First-principles data

Crystal	Space group	Theory	Remark	Result	measured
YScO3	#161	DFT-r2SCAN	-	static relative permittivity 17.5	YScO3 (amorphous): static permittivity = 17 (film)
ordered Ge0.625Si0.375	#6	Tersoff (force field)	-	lowest Γ-point phonon frequency excluding acoustic modes (imaginary reported as negative) 116.2 cm⁻¹	-
HfNb2TaC4	Pmmm	PET-MAD-S 1.6 (machine-learned potential)	-	bulk modulus B0 257 GPa	-
Cd2Zn3S2Se3	#160	DFT-HSE06	without LO-TO splitting	highest Γ-point phonon frequency 323 cm⁻¹	-
Cu2Al2S2TeSe	#1	LAK	doubtful: it includes the strain energy of another functional's geometry	formation energy from the elements -0.77 eV per atom	-
LaYGaIn	#216	PET-OMAD-S (machine-learned potential)	-	average volume per atom 25.7 Å³/atom	-
ZrRuNiZn	F-43m	DFT-HSE06	-	formation energy from the elements -0.46 eV per atom	-
K2CaZrS4	#10	r2SCAN+D3(BJ)-ATM	-	average volume per atom 24.4 Å³/atom	-